{"formula": "monoclinic HfO2", "sg": "P21/c, #14", "case": "complex formed by the F interstitial and Nb replacing Hf, charge -2, spin 1, about C1 symmetry, nucleus: Hf with 7 O at 2.07 to 2.23 Å, 3.47 Å from the atom with the most spin", "xc": "HSE06", "remark": "hardly checked against measurements for such a metal; the isotropic part lacks core polarization", "isotropic ¹⁷⁷Hf hyperfine coupling a [MHz]": 6.20, "axial ¹⁷⁷Hf hyperfine coupling b (A∥ = a + 2b) [MHz]": 0.22}